Calculated properties

Crystal; Symmetry; Case; Method; Remark; Result
Ag6SbPS6; R3; -; DFT-LDA; -; calculated direct gap Eg,dir 1.419 eV
intermetallic WCr10; C2/m; +1% isotropic strain within the (010) plane; GGA-PBEsol; -; volume 12 Å^3/atom
SnCaC2O6; R-3; -; DFT-LDA; -; E_form -2.1 eV atom⁻¹
C6H5I2N; P212121; +1% isotropic strain within the (010) plane; rVV10; -; calculated direct gap Eg,dir 2.580 eV
Fe4Ni5; I4/mmm; -; GGA-PBEsol; doubtful: the cell is unstable against strain in DFT; "Voigt–Reuss–Hill shear modulus 75.31 GPa; VRH-averaged elastic modulus E 201.9 GPa; elastic stiffness coefficient c11 320.1 GPa; elastic stiffness coefficient c12 127.2 GPa; elastic stiffness coefficient c13 185.8 GPa; elastic stiffness coefficient c33 260.7 GPa"
PbBaNCl; Pmm2; -; BEEF-vdW; -; E_form -0.6 eV atom⁻¹
calcite-type FeBO3; R-3c; -; r²SCAN; doubtful; electron effective mass 3.70 mₑ
NaFeBi2O6; R3; -; HSE; -; calculated E_gap 1.5 eV